DFT results

[r2SCAN+rVV10] layered hexagonal (held flat) ZnO with Al on 8.33% of the cation sites and compensating vacancies on 4.17% of the cation sites, stress-free, one quasi-random Zn42Al4O48 cell: Zn effective coordination number = 4.4, average first-shell bond length of Zn = 2.017 Å, Al effective coordination number = 4.5, average first-shell bond length of Al = 1.846 Å, O effective coordination number = 4.2, average first-shell bond length of O = 1.994 Å
[r2SCAN+rVV10] cubic zinc-blende Zn₀.₆₇Mg₀.₃₃O with 4.17% of the cations substituted by Ca, unstressed, disorder represented by a single Zn₃₀Mg₁₆Ca₂O₄₈ quasirandom cell: Zn effective coordination number = 4.0, average first-shell bond length of Zn = 1.973 Å, Mg effective coordination number = 4.0, average first-shell bond length of Mg = 1.961 Å, Ca effective coordination number = 4.0, average first-shell bond length of Ca = 2.186 Å